ωB97M-V/SMD//B3LYP-D4 predicts that the aqueous oxidation of the Si-H bond of Si-H at a corner of a ten-atom cage cut from silicon and capped with H, as on a (111) face (a cluster model of silicon) by H2O2 with NH3 (nonconcerted oxidation, 3 additional explicit H₂O, 1 M preformed etchant complex) (remark: this method missed its lab check; the change with temperature is unreliable; probably too high, as this functional overestimates saddles with a long O-O bond) has a Gibbs energy barrier at 80 °C (largest rise from the reactants or any minimum reached first) of 128.3 kJ/mol and a log10 of the Eyring rate per bond in s⁻¹ (80 °C, 1 mol/L of preassociated etchant) of -6.1. BEEF-vdW + harmonic transition-state theory on rescaled rev-vdW-DF2 geometries and vibrations gives inward migration of carbon at the stepped (211) surface of rhodium (1.4 × 10¹⁴ C atoms/cm², migration from the most favorable site no deeper than 2.15 Å to the most favorable one 2.15–4.3 Å deep) (remark: the same calculation in rev-vdW-DF2 missed its lab check) a log10 of the rate constant in s⁻¹ (200 °C) of -6.9, a log10 of the rate constant in s⁻¹ (300 °C) of -3.5 and a log10 of the rate constant in s⁻¹ (400 °C) of -1.0. HSE06 on r2SCAN geometries gives an O atom (bonded to 2 In and 2 Zn; 3.08 Å from the defect) at an O vacancy holding one H (charge -1; as H on metal; the missing O was bonded to 2 In and 2 Zn; nearest metals Zn at 1.5 Å, In at 1.7 Å, Zn at 2.1 Å, In at 2.5 Å and In at 3.5 Å) in amorphous phase of In-Ga-Zn-O with 2:1:3 cation stoichiometry (remark: such values missed their lab check; a learned potential made the glass; it may ionize in a larger cell; metals trap two of the electrons, and in HSE06 such forms are almost never as stable as charge +1; the sign means little, as η is near 1) a quadrupole coupling C_Q of ¹⁷O of 2.53 MHz. r2SCAN predicts that a Ga atom (bonded to 4 O; 3.49 Å from the defect) at an O vacancy (charge 0; the missing O was bonded to 3 Ga; nearest metals Ga at 1.4 Å, Ga at 1.9 Å, Ga at 2.7 Å, Zn at 3.2 Å and Ga at 3.5 Å) in amorphous GaZnO_x (Ga/Zn = 2/1) (remark: such values missed their lab check; a learned potential made the glass) has a quadrupole coupling C_Q of ⁷¹Ga of 29.4 MHz and a field-gradient asymmetry η of 0.46. PBEsol gives a 4-atom In cluster on Si(111), with one CH3 on each top Si atom (lowest form found, unreacted with the surface) (remark: the same calculation in r2SCAN+rVV10 missed its lab check) a binding energy per atom against isolated adatoms (positive if bound) of 1.22 eV, an energy to detach one atom as an isolated adatom of 2.00 eV, a binding energy per atom against free atoms (positive if bound) of 1.44 eV and an energy to split into adsorbed clusters of 2 and 2 atoms of 2.20 eV. r2SCAN with HSE06 band edges + a hydrogenic model with r2SCAN's band mass gives interstitial Na in Al8SbAs7 in F-43m (an ordered alloy, in the growth that favours it most, with chemical potentials relative to the elements of -0.66 eV for Na) (remark: a lower state may be missing; not checked against measurements) a formation energy with Fermi level at valence band top (charge 0) of 1.99 eV. RPBE ΔSCF on r2SCAN+rVV10 geometries predicts that a Mg atom (in C5H5Mg; bonded to 5 C, and to 3 N of the surface) of the adsorbed product of the step N-H* + MgCp2 → N-Mg(C5H5)* + CpH on TiN(111), with a full layer of NH in the places of the next N (coverage 1.08 per nm²) (remark: its lab check passed, but had no case like this; an idealized termination; its calibration, in a metal, may not carry over; the product may have lower forms) has a core-level Mg 2p3/2 binding energy (from the Fermi level, calibrated to one measured line) of 50.39 eV. PBEsol predicts that an A-step kink (close-packed edge, square microfacet) on (111) terraces of cubic iridium in No. 225 (vicinal model: unreconstructed (659), interkink distance = 9.5 Å, terrace width = 8.9 Å, Ir site average for coordination 10 within 3.25 Å) has an outward displacement from the bulk site (normal to the vicinal surface) of 0.05 Å, a mean change in its bond lengths from the bulk of 0.1 % and a centre of its occupied d states (relative to the Fermi level) of -3.27 eV. a collision-limit estimate on r2SCAN-D4//PBE0-D3(BJ) predicts that the gas-phase reaction Sc(OAc)3 → Sc(OAc)2 + OAc (remark: not checked against measurements) has a log10 of an upper bound on the high-pressure rate constant in s⁻¹ (200 °C) of -38.3, a log10 of an upper bound on the high-pressure rate constant in s⁻¹ (300 °C) of -28.2 and a log10 of an upper bound on the high-pressure rate constant in s⁻¹ (400 °C) of -21.0. harmonic transition-state theory on r2SCAN+rVV10//rev-vdW-DF2 predicts that Al–Cl bond cleavage in Al(N(CH3)2)2Cl* to give Al(N(CH3)2)2* and Cl* on the Al-terminated (10-11) surface of Ni2Al3 (remark: the same calculation in rev-vdW-DF2 missed its lab check on barriers) has a log10 of the forward rate constant in s⁻¹ (200 °C) of 2.9, a log10 of the forward rate constant in s⁻¹ (300 °C) of 5.0, a log10 of the forward rate constant in s⁻¹ (400 °C) of 6.4, a log10 of the backward rate constant in s⁻¹ (300 °C, per site at unit coverages) of 7.3 and a log10 of the reaction probability per collision from the gas (300 °C) of 0.0. r2SCAN+rVV10//rev-vdW-DF2 predicts that the reaction Al(CH3CH(CH2)CH3)3I* + ZrI3* → Al(CH3CH(CH2)CH3)2I* + Zr(CH3CH(CH2)CH3)I3* on Al-terminated D023-ZrAl3(110) (remark: the same calculation in rev-vdW-DF2 missed its lab check; an adsorbate has partly split) has an activation barrier from the separately adsorbed reactants of 1.15 eV. HSE06 predicts that Mg on Al's site next to a vacancy of Al in α-Al2O3 in R-3c (in its lowest form at each charge) (remark: the pair may not be bound; not checked against measurements) has a relaxation volume (charge -2, Fermi level at the valence band top) of 10.1 Å³ and a relaxation volume (charge -2, Fermi level at the conduction band bottom) of -6.3 Å³.